Compound, Space group, Functional, Remark, Energy of mixing from VTe2 and VSe2 in the C2/m structure [meV/atom]
V3TeSe5, Cm, MACE-MPA-0 (machine-learned potential), doubtful: it includes the strain energy of another functional's geometry, -14.23